Relaxed structures from a DFT study of Ti on C's site at the 90° Shockley partial in C (Fd-3m)

They can include metastable forms and reference structures, such as a clean host or a free molecule. Learned potentials proposed many of the starting structures, and made any amorphous part.

The defect in the dipole's cell (C575Ti), relaxed in r2SCAN:
576
Lattice="12.3639 -12.4029 0.0097 13.8274 12.4029 -0.0127 0 0 10.0687" pbc="T T T"
C 12.93 -10.569 0.019
C 14.339 -10.037 0.018
C 9.925 -8.521 0.018
C 14.28 -8.493 0.013
C 11.37 -7.99 0.014
C 15.702 -7.961 0.009
C 6.928 -6.454 0.008
C 11.345 -6.438 0.01
C 15.689 -6.436 0.008
C 12.801 -5.925 0.009
C 17.13 -5.931 0.002
C 12.819 -4.381 0.008
C 17.147 -4.414 0.008
C 14.284 -3.876 0.006
C 18.594 -3.93 0.021
C 9.898 -3.84 0.004
C 18.632 -2.404 0.033
C 22.833 -2.432 0.009
C 9.959 -2.287 0.007
C 14.35 -2.335 0.004
C 2.36 -1.812 0.015
C 11.474 -1.791 0.005
C 2.196 -0.245 0.034
C 11.622 -0.246 0.015
C 0.709 0.264 0.019
C 4.979 0.319 0.046
C 13.105 0.255 0.002
C 13.238 1.802 0.005
C 22.442 1.763 0.036
C 4.833 1.894 0.006
C 8.994 1.93 0.016
C 14.72 2.306 0
C 23.848 2.329 0.025
C 10.426 2.376 0.004
C 19.299 3.82 0.006
C 10.484 3.901 0.003
C 14.811 3.854 -0.006
C 11.931 4.394 0
C 20.776 4.356 0.003
C 7.638 5.946 -0.001
C 11.955 5.925 0.001
C 16.32 5.922 -0.008
C 9.08 6.434 0.012
C 13.4 6.439 -0.002
C 17.788 6.459 0
C 9.078 7.941 0.028
C 13.384 7.98 -0.002
C 17.766 8.02 -0.003
C 10.505 8.456 0.003
C 14.821 8.506 -0.004
C 14.757 10.053 -0.002
C 11.861 10.537 -0.004
C 20.08 -1.956 0.133
C 19.321 2.207 0.074
C 8.772 0.448 0.172
C 20.423 -0.494 0.442
C 7.271 0.46 0.841
C 21.911 -0.459 1.11
C 6.944 1.945 1.138
C 7.663 -3.81 1.231
C 7.674 -2.23 1.201
C 9.261 -1.739 1.248
C 18.098 -0.329 1.233
C 15.288 0.234 1.236
C 15.439 1.778 1.246
C 16.976 2.271 1.244
C 8.324 2.476 1.247
C 17.036 3.83 1.244
C 5.482 4.458 1.231
C 10.773 -10.587 1.283
C 12.189 -10.051 1.281
C 12.115 -8.504 1.274
C 16.426 -8.47 1.262
C 9.159 -8.024 1.273
C 13.548 -7.981 1.271
C 9.135 -6.447 1.265
C 13.528 -6.44 1.268
C 17.842 -6.441 1.256
C 19.285 -5.958 1.267
C 6.184 -5.934 1.265
C 10.607 -5.924 1.268
C 14.972 -5.926 1.266
C 19.292 -4.461 1.28
C 10.62 -4.364 1.266
C 14.992 -4.393 1.265
C 6.171 -4.342 1.256
C 20.724 -3.978 1.321
C 12.103 -3.861 1.266
C 16.444 -3.897 1.265
C 16.503 -2.361 1.262
C 3.128 -2.317 1.274
C 12.169 -2.315 1.266
C 22.125 -1.957 1.273
C 17.955 -1.887 1.272
C 4.589 -1.757 1.281
C 13.658 -1.812 1.261
C 13.791 -0.268 1.253
C 4.436 -0.197 1.343
C 9.512 -0.19 1.31
C 24.75 0.242 1.258
C 2.892 0.294 1.305
C 10.968 0.281 1.281
C 11.095 1.831 1.267
C 2.715 1.856 1.27
C 21.573 2.223 1.287
C 12.556 2.327 1.262
C 4.102 2.404 1.26
C 21.509 3.821 1.265
C 12.633 3.87 1.258
C 8.345 3.96 1.257
C 18.535 4.337 1.261
C 9.783 4.425 1.262
C 14.102 4.377 1.254
C 9.8 5.935 1.268
C 14.125 5.923 1.255
C 18.537 5.928 1.254
C 11.237 6.438 1.262
C 15.586 6.44 1.253
C 11.226 7.962 1.264
C 15.566 7.995 1.254
C 12.65 8.49 1.259
C 17.019 8.534 1.255
C 12.593 10.03 1.256
C 14.004 10.566 1.257
C 13.859 12.136 1.26
C 20.724 -2.488 1.364
C 19.922 1.685 1.363
C 19.559 0.142 1.477
C 7.368 -0.157 2.315
C 7.019 -1.695 2.448
C 6.205 2.471 2.435
C 12.934 -10.568 2.536
C 14.342 -10.034 2.537
C 9.915 -8.526 2.531
C 14.28 -8.494 2.53
C 11.366 -7.994 2.529
C 15.703 -7.968 2.525
C 6.922 -6.46 2.523
C 11.342 -6.441 2.526
C 15.688 -6.443 2.524
C 8.395 -5.921 2.518
C 12.801 -5.926 2.525
C 17.124 -5.94 2.519
C 12.82 -4.381 2.524
C 17.138 -4.43 2.524
C 8.397 -4.337 2.509
C 18.577 -3.965 2.53
C 14.285 -3.875 2.522
C 5.433 -3.814 2.518
C 9.892 -3.835 2.524
C 18.595 -2.481 2.542
C 22.829 -2.41 2.536
C 9.942 -2.277 2.528
C 14.351 -2.334 2.519
C 5.39 -2.216 2.512
C 2.351 -1.813 2.527
C 11.468 -1.787 2.529
C 15.816 -1.838 2.515
C 15.942 -0.289 2.499
C 24.041 -0.296 2.492
C 2.19 -0.244 2.539
C 11.617 -0.245 2.543
C 17.403 0.183 2.472
C 22.498 0.195 2.457
C 0.715 0.265 2.526
C 13.113 0.258 2.526
C 17.656 1.733 2.528
C 13.249 1.803 2.516
C 22.353 1.762 2.517
C 4.809 1.943 2.526
C 8.961 1.879 2.514
C 14.743 2.308 2.509
C 23.812 2.32 2.52
C 10.409 2.353 2.521
C 19.268 3.814 2.542
C 10.475 3.891 2.519
C 14.818 3.856 2.509
C 6.202 3.966 2.472
C 20.763 4.35 2.522
C 11.927 4.388 2.517
C 16.307 4.362 2.508
C 7.631 4.454 2.509
C 11.952 5.922 2.518
C 16.323 5.924 2.508
C 7.639 5.952 2.522
C 9.082 6.434 2.534
C 13.398 6.437 2.515
C 17.798 6.453 2.509
C 13.382 7.979 2.515
C 17.778 8.031 2.508
C 10.502 8.464 2.53
C 14.819 8.504 2.513
C 14.753 10.051 2.513
C 11.853 10.544 2.514
C 8.819 0.318 2.551
C 19.257 2.23 2.588
C 9.08 7.937 2.551
C 19.977 -1.951 2.657
C 5.029 0.448 2.697
C 19.647 -0.463 2.954
C 6.519 0.455 3.375
C 18.141 -0.453 3.614
C 7.666 -2.227 3.748
C 6.848 1.934 3.67
C 10.75 -10.589 3.789
C 12.178 -10.053 3.792
C 12.11 -8.506 3.789
C 16.424 -8.464 3.789
C 9.164 -8.007 3.787
C 13.546 -7.983 3.788
C 9.14 -6.44 3.78
C 13.526 -6.442 3.785
C 17.844 -6.439 3.775
C 19.286 -5.95 3.789
C 6.181 -5.933 3.778
C 10.609 -5.921 3.782
C 14.97 -5.93 3.783
C 10.622 -4.364 3.78
C 14.989 -4.399 3.782
C 19.292 -4.448 3.8
C 6.171 -4.344 3.773
C 20.726 -3.959 3.825
C 12.105 -3.861 3.781
C 16.436 -3.907 3.78
C 7.659 -3.81 3.766
C 16.488 -2.383 3.779
C 3.118 -2.325 3.777
C 12.173 -2.316 3.781
C 17.921 -1.935 3.77
C 22.091 -1.894 3.788
C 4.557 -1.758 3.776
C 13.661 -1.811 3.777
C 9.223 -1.739 3.806
C 13.796 -0.266 3.777
C 21.944 -0.317 3.753
C 4.287 -0.189 3.84
C 15.283 0.237 3.762
C 24.736 0.245 3.761
C 2.842 0.288 3.807
C 10.918 0.288 3.813
C 11.084 1.831 3.782
C 15.431 1.783 3.768
C 2.711 1.86 3.788
C 12.552 2.325 3.772
C 16.958 2.283 3.768
C 21.591 2.295 3.799
C 4.102 2.42 3.787
C 8.288 2.395 3.757
C 17.027 3.84 3.77
C 8.328 3.923 3.767
C 12.631 3.869 3.773
C 21.531 3.853 3.781
C 9.774 4.407 3.778
C 14.099 4.378 3.769
C 18.526 4.356 3.778
C 5.485 4.455 3.752
C 9.794 5.925 3.785
C 14.124 5.923 3.77
C 18.531 5.937 3.768
C 11.235 6.432 3.778
C 15.584 6.44 3.768
C 11.225 7.957 3.78
C 15.563 7.994 3.768
C 12.649 8.49 3.775
C 17.014 8.532 3.765
C 12.592 10.034 3.773
C 14.005 10.568 3.772
C 13.86 12.137 3.765
C 20.716 -2.452 3.863
C 9.366 -0.194 3.854
C 20.127 1.731 3.855
C 20.492 0.182 3.999
C 6.427 -0.175 4.829
C 9.917 -8.52 5.047
C 14.279 -8.493 5.047
C 11.367 -7.991 5.047
C 15.702 -7.961 5.044
C 6.925 -6.451 5.039
C 11.343 -6.439 5.043
C 15.689 -6.436 5.042
C 8.399 -5.919 5.034
C 12.8 -5.925 5.042
C 17.13 -5.93 5.036
C 12.819 -4.381 5.041
C 17.147 -4.413 5.041
C 8.403 -4.343 5.024
C 14.284 -3.876 5.039
C 5.401 -3.838 5.031
C 9.898 -3.84 5.037
C 22.824 -2.42 5.041
C 5.342 -2.286 5.024
C 9.959 -2.286 5.039
C 14.35 -2.334 5.036
C 2.359 -1.811 5.048
C 11.473 -1.791 5.037
C 15.822 -1.841 5.029
C 6.797 -1.719 4.959
C 15.983 -0.299 4.997
C 24.086 -0.288 5.021
C 11.622 -0.246 5.045
C 17.544 0.187 4.961
C 22.638 0.194 4.992
C 13.103 0.255 5.029
C 17.682 1.733 5.004
C 13.234 1.803 5.025
C 22.382 1.768 5.049
C 4.834 1.894 5.041
C 8.994 1.93 5.05
C 14.71 2.308 5.014
C 23.816 2.331 5.042
C 10.425 2.376 5.037
C 6.207 2.451 4.967
C 19.27 3.835 5.033
C 10.483 3.901 5.037
C 14.807 3.857 5.025
C 6.198 3.956 5.001
C 7.631 4.444 5.024
C 11.93 4.394 5.033
C 16.298 4.365 5.026
C 20.763 4.363 5.034
C 7.638 5.947 5.034
C 11.954 5.925 5.035
C 16.316 5.927 5.025
C 9.08 6.436 5.047
C 13.399 6.44 5.031
C 17.782 6.471 5.018
C 13.383 7.982 5.032
C 17.763 8.025 5.019
C 10.501 8.462 5.036
C 14.82 8.507 5.03
C 14.756 10.054 5.032
C 11.854 10.543 5.029
C 12.927 -10.568 5.053
C 14.338 -10.036 5.053
C 18.593 -3.927 5.055
C 18.629 -2.4 5.065
C 2.195 -0.245 5.068
C 0.708 0.265 5.053
C 4.98 0.319 5.08
C 19.269 2.243 5.072
C 9.075 7.946 5.063
C 20.07 -1.93 5.161
C 8.772 0.448 5.206
C 20.395 -0.442 5.468
C 7.271 0.46 5.875
C 21.893 -0.443 6.137
C 7.675 -2.227 6.234
C 6.945 1.945 6.172
C 16.896 2.252 6.25
C 10.757 -10.587 6.308
C 12.18 -10.052 6.309
C 12.111 -8.505 6.306
C 16.426 -8.469 6.296
C 9.156 -8.019 6.302
C 13.546 -7.982 6.305
C 9.138 -6.439 6.297
C 13.526 -6.441 6.301
C 17.842 -6.439 6.29
C 19.285 -5.956 6.301
C 6.186 -5.913 6.292
C 10.607 -5.922 6.3
C 14.971 -5.927 6.3
C 19.291 -4.457 6.314
C 10.62 -4.362 6.299
C 14.99 -4.396 6.298
C 6.173 -4.334 6.286
C 12.102 -3.862 6.299
C 16.442 -3.899 6.297
C 7.666 -3.803 6.264
C 16.497 -2.366 6.294
C 3.128 -2.316 6.306
C 12.167 -2.316 6.299
C 17.952 -1.887 6.305
C 22.115 -1.943 6.303
C 4.589 -1.757 6.315
C 13.652 -1.816 6.293
C 9.263 -1.737 6.281
C 13.781 -0.271 6.281
C 18.082 -0.331 6.271
C 9.513 -0.189 6.343
C 15.266 0.224 6.261
C 24.741 0.244 6.288
C 2.892 0.294 6.339
C 10.968 0.282 6.313
C 19.973 1.735 6.327
C 11.094 1.831 6.299
C 15.392 1.78 6.251
C 2.715 1.856 6.304
C 21.539 2.224 6.31
C 12.554 2.327 6.292
C 4.101 2.404 6.294
C 8.325 2.476 6.281
C 17.021 3.836 6.283
C 21.508 3.838 6.292
C 12.631 3.87 6.291
C 8.345 3.96 6.292
C 9.783 4.425 6.296
C 14.097 4.379 6.286
C 18.53 4.41 6.268
C 5.482 4.459 6.265
C 9.799 5.936 6.302
C 14.123 5.925 6.288
C 18.52 5.97 6.262
C 11.237 6.439 6.295
C 15.583 6.444 6.285
C 11.225 7.964 6.297
C 15.564 7.998 6.288
C 12.649 8.491 6.292
C 17.018 8.536 6.286
C 12.591 10.032 6.289
C 14.002 10.567 6.29
C 13.854 12.137 6.292
C 20.721 -3.967 6.353
C 20.716 -2.469 6.393
C 4.436 -0.197 6.377
C 19.54 0.189 6.536
C 7.369 -0.156 7.349
C 8.407 -4.323 7.543
C 5.391 -2.215 7.547
C 15.79 -1.863 7.548
C 7.021 -1.694 7.483
C 15.893 -0.342 7.528
C 24.04 -0.297 7.523
C 17.314 0.119 7.493
C 22.496 0.191 7.492
C 17.365 1.594 7.493
C 22.36 1.755 7.548
C 8.963 1.879 7.549
C 14.72 2.307 7.538
C 23.81 2.318 7.548
C 6.205 2.471 7.469
C 14.808 3.856 7.543
C 6.202 3.967 7.506
C 19.31 4.09 7.504
C 16.297 4.366 7.535
C 20.788 4.417 7.542
C 7.632 4.454 7.543
C 16.319 5.931 7.542
C 13.398 6.437 7.549
C 17.792 6.469 7.54
C 13.382 7.979 7.549
C 17.776 8.037 7.543
C 14.819 8.505 7.547
C 14.753 10.051 7.547
C 11.853 10.543 7.546
C 12.931 -10.568 7.567
C 14.34 -10.035 7.569
C 9.912 -8.527 7.562
C 14.279 -8.494 7.563
C 11.364 -7.995 7.562
C 15.702 -7.968 7.559
C 6.954 -6.418 7.556
C 11.341 -6.442 7.56
C 15.687 -6.443 7.558
C 8.409 -5.895 7.552
C 12.798 -5.929 7.56
C 17.124 -5.94 7.553
C 12.816 -4.386 7.558
C 17.137 -4.43 7.558
C 18.576 -3.964 7.565
C 14.277 -3.883 7.556
C 5.434 -3.81 7.553
C 9.896 -3.828 7.558
C 18.593 -2.479 7.576
C 22.828 -2.411 7.566
C 9.945 -2.273 7.562
C 14.338 -2.35 7.552
C 2.351 -1.814 7.562
C 11.468 -1.786 7.563
C 2.189 -0.245 7.573
C 11.616 -0.244 7.577
C 0.713 0.264 7.558
C 8.82 0.319 7.585
C 13.108 0.256 7.559
C 13.24 1.803 7.55
C 4.808 1.943 7.56
C 10.411 2.353 7.556
C 10.475 3.89 7.554
C 11.927 4.388 7.551
C 11.952 5.922 7.552
C 7.639 5.953 7.555
C 9.082 6.436 7.566
C 9.079 7.941 7.582
C 10.502 8.465 7.56
C 19.972 -1.944 7.693
C 5.029 0.447 7.731
C 19.646 -0.451 8.01
Ti 19.027 2.313 8
C 6.519 0.455 8.409
C 18.12 -0.454 8.65
C 6.848 1.934 8.704
C 10.756 -10.592 8.824
C 12.18 -10.055 8.825
C 12.11 -8.507 8.823
C 16.424 -8.464 8.823
C 9.169 -8.007 8.822
C 13.545 -7.984 8.822
C 9.145 -6.436 8.815
C 13.525 -6.443 8.819
C 17.844 -6.44 8.809
C 19.285 -5.951 8.823
C 6.19 -5.919 8.816
C 10.611 -5.92 8.818
C 14.969 -5.931 8.817
C 10.623 -4.363 8.816
C 14.986 -4.402 8.817
C 19.292 -4.449 8.833
C 6.173 -4.338 8.811
C 12.104 -3.862 8.817
C 16.434 -3.91 8.816
C 7.662 -3.805 8.802
C 16.482 -2.389 8.814
C 3.119 -2.326 8.814
C 12.171 -2.318 8.817
C 7.668 -2.224 8.784
C 17.918 -1.939 8.807
C 22.104 -1.909 8.825
C 4.557 -1.758 8.811
C 13.655 -1.816 8.813
C 9.224 -1.738 8.841
C 21.972 -0.352 8.799
C 13.786 -0.271 8.815
C 15.262 0.22 8.8
C 24.74 0.242 8.795
C 2.841 0.288 8.841
C 10.919 0.288 8.85
C 11.086 1.831 8.82
C 15.392 1.774 8.815
C 2.71 1.86 8.821
C 12.554 2.325 8.812
C 16.883 2.25 8.789
C 4.101 2.42 8.821
C 8.289 2.395 8.792
C 17.014 3.838 8.785
C 8.328 3.923 8.801
C 12.631 3.869 8.81
C 21.539 3.852 8.818
C 9.774 4.407 8.812
C 14.099 4.376 8.805
C 18.538 4.408 8.801
C 5.485 4.455 8.786
C 9.794 5.925 8.818
C 14.124 5.923 8.806
C 18.528 5.963 8.817
C 11.236 6.431 8.812
C 15.584 6.44 8.803
C 11.226 7.956 8.813
C 15.564 7.993 8.804
C 12.65 8.489 8.808
C 17.015 8.53 8.804
C 12.594 10.032 8.806
C 14.006 10.566 8.806
C 13.862 12.136 8.798
C 20.727 -3.962 8.857
C 20.72 -2.458 8.896
C 4.287 -0.19 8.874
C 9.367 -0.193 8.89
C 21.668 2.272 8.868
C 20.552 0.111 9.092
C 20.374 1.575 9.069
C 6.427 -0.175 9.863
C 6.796 -1.72 9.995
C 15.979 -0.303 10.035
C 17.534 0.175 9.995
C 22.663 0.179 10.035
C 17.673 1.708 10.032
C 6.206 2.451 10.001
C 6.198 3.956 10.035
C 8.401 -5.921 10.071
C 8.404 -4.344 10.06
C 5.402 -3.84 10.07
C 5.342 -2.287 10.061
C 15.821 -1.843 10.067
C 24.1 -0.295 10.06
C 7.631 4.444 10.058
C 16.304 4.359 10.058
